Calculated properties

* rutile TiO2 (P4_2/mnm), Ru_{Ti}, charge +3, spin 1/2, about Cs symmetry, nucleus: Ti with 6 O at 1.88 to 2.14 Å, 3.68 Å from the atom with the most spin, mean of 4 alike: r2SCAN on HSE06 geometries (remark: not checked against measurements; the sign means little, as η is near 1) ⁴⁷Ti quadrupolar coupling constant 24.0 MHz